wurtzite GaN (P63mc), Ca on Ga's site next to Sc on Ga's site, charge 0, spin 1/2, about C1 symmetry, nucleus: Ga with 4 N at 1.93 to 1.95 Å, 3.36 Å from the atom with the most spin | DFT-HSE06 (remark: the isotropic part lacks core polarization) | isotropic ⁶⁹Ga hyperfine coupling a -10.7 MHz | axial ⁶⁹Ga hyperfine coupling b (A∥ = a + 2b) 0.54 MHz